Task: estimate the PBEsol result for ZrPtPd2 [Cmcm, no. 63] (remark: without LO-TO splitting).
Answer: highest phonon wavenumber at q = 0 (without LO–TO splitting) 207 cm-1

Q: What does LC-ωPBE give for a Sb substitutional on Te (next to 3 Na, 1 Sr and 2 Th) in Na2SrThTe4 [P2/m, no. 10] (1-in-16 replacement)?
A: The calculated HOMO-LUMO energy gap ΔE_HL is 5.384 eV, the M_tot per cell is 1 Bohr magnetons and the largest local spin magnetic moment μ_spin is 0.532 Bohr magnetons.

Q: What does r2SCAN+D3(BJ) give for Ca2AgCu2(010) [C2/c, no. 15] (t_film = 8.4 Å)?
A: The electronic density of states near the Fermi level (within about 0.2 eV) is 0.502 states/eV per atom.

Task: estimate the DD-r2SCANH result for Se substituting for O (site 1 of 14) in La2Si2O7 [P1] (1 in 28).
Answer: calculated widest DOS gap near the Fermi level E_F 6.306 eV and calculated HOMO-LUMO energy gap ΔE_HL 6.306 eV

Task: estimate the r2SCAN result for SrPtIn4(110) [Cmcm, no. 63] (t_film = 8.8 Å) (remark: doubtful).
Answer: electronic density of states near the Fermi level (within about 0.2 eV) 0.509 states/eV per atom

Task: estimate the PBEsol result for a neutral vacant Br site (site 2 of 3) in Sr4BiBr5 [C2/m, no. 12] (30 atoms/cell).
Answer: M_tot per cell 1 Bohr magnetons and largest local spin magnetic moment μ_spin 0.036 Bohr magnetons

Task: estimate the MACE-MPA-0 (machine-learned potential) result for Ta2NbO6 [P4_2/mnm, no. 136].
Answer: G_VRH 75.60 GPa, Hill Young's modulus E_H 203.9 GPa, elastic stiffness constant C11 302.8 GPa, elastic stiffness constant C12 219.2 GPa, elastic stiffness constant C13 166.3 GPa and elastic stiffness constant C33 310.9 GPa

Task: estimate the PBEsol+DMFT result for a Hf substitutional on Ta in TaMnRh6 [P4/mmm, no. 123] (1-in-4 replacement).
Answer: largest paramagnetic-state d-shell local moment at long times 3.673 Bohr magnetons and highest instantaneous on-site magnetic moment of the d electrons 3.839 Bohr magnetons